Calculated properties

## CsO₂ in Immm, no. 71
HSE06+D3 results
remark: the magnetic order is undecided
magnetic moment per atom: 0.3 Bohr magnetons per atom

## Mg₂InGa₄ in Imm2, no. 44
DFT-r2SCAN results
magnetic moment per atom: 0.0 Bohr magnetons per atom

## Ti₃AlO in Cmcm, no. 63
DFT-r2SCAN results
magnetic moment per atom: 0.0 Bohr magnetons per atom

## Zr₂TiS₃Cl₃ in P1̄, no. 2
r2SCAN+rVV10 results
magnetic moment per atom: 0.0 Bohr magnetons per atom

## Tl₂SiS₄ in P1̄, no. 2
r2SCAN+rVV10 results
magnetic moment per atom: 0.0 Bohr magnetons per atom

## TcAlSi in P4/nmm
DFT-r2SCAN results
magnetic moment per atom: 0.0 Bohr magnetons per atom

## CaTi4N5 in R-3m
DFT-r2SCAN results
magnetic moment per atom: 0.0 Bohr magnetons per atom

## ordered Zr₀.₂₅Ti₀.₇₅Ta₄N₆ in P312, no. 149
DFT-r2SCAN results
magnetic moment per atom: 0.0 Bohr magnetons per atom

## MgZr2S4 in Fd-3m
DFT-r2SCAN results
magnetic moment per atom: 0.0 Bohr magnetons per atom

## TiV₃Mo₂Si₂ in C2, no. 5
DFT-r2SCAN results
magnetic moment per atom: 0.1 Bohr magnetons per atom

## Ti2Nb in P-3m1
DFT-r2SCAN results
magnetic moment per atom: 0.0 Bohr magnetons per atom

## Ca₄CoHf₅Ti₅SbO₂₈ in P1, no. 1
r2SCAN+rVV10 results
magnetic moment per atom: 0.0 Bohr magnetons per atom